compound & system & functional & result \\
\hline
gaseous Sn(OH)(acac) & name: (acetylacetonato)(hydroxo)tin & ωB97X-D3(BJ) & shortest centre–ligand Sn–O bond distance 1.986 Å; maximum centre-to-ligand Sn–O distance 2.161 Å; smallest O–Sn–O bond angle 82 degrees; maximum O–Sn–O valence angle 92 degrees \\
gaseous [Sn(OEt)4]2 & - & PBE0-D3(BJ) & d$_{min}$(Sn-O), central atom to ligand 1.954 Å; r$_{max}$(Sn–O), central atom to ligand 2.163 Å; central Sn atomic charge from intrinsic atomic orbitals 1.79 e; QTAIM charge on the central Sn 2.52 e; internuclear distance between the central atoms 3.432 Å \\
gaseous [Sn(OiPr)4]2 & - & PBE0-D3(BJ) & d$_{min}$(Sn-O), central atom to ligand 1.955 Å; r$_{max}$(Sn–O), central atom to ligand 2.173 Å; central Sn atomic charge from intrinsic atomic orbitals 1.78 e; QTAIM charge on the central Sn 2.53 e; internuclear distance between the central atoms 3.421 Å \\
gaseous SnO(OH)2⁻ & doublet, anion of: dihydroxooxotin & ωB97X-D3(BJ) & shortest centre–ligand Sn–O bond distance 1.906 Å; maximum centre-to-ligand Sn–O distance 2.052 Å; smallest O–Sn–O bond angle 92 degrees; maximum O–Sn–O valence angle 116 degrees \\
gaseous [Sn(OMe)4]2 & - & PBE0-D3(BJ) & d$_{min}$(Sn-O), central atom to ligand 1.949 Å; r$_{max}$(Sn–O), central atom to ligand 2.153 Å; central Sn atomic charge from intrinsic atomic orbitals 1.82 e; QTAIM charge on the central Sn 2.53 e; internuclear distance between the central atoms 3.435 Å \\